compound  symmetry  functional  result
Mg-Ag-Ga compound Mg$_{3}$Ag$_{4}$Ga$_{2}$  No. 12  r²SCAN  elastic constant C$_{11}$ 107 GPa; elastic constant C$_{12}$ 62.3 GPa; elastic constant C$_{13}$ 37.2 GPa; elastic constant C$_{22}$ 118 GPa; elastic constant C$_{23}$ 46.2 GPa; elastic constant C$_{33}$ 132 GPa
Hf-Rh-Ir compound Hf$_{6}$RhIr$_{5}$  No. 12  r²SCAN  average partial charge on hafnium by Bader partitioning 1.77 e; average partial charge on rhodium by Bader partitioning -1.11 e; average partial charge on iridium by Bader partitioning -1.90 e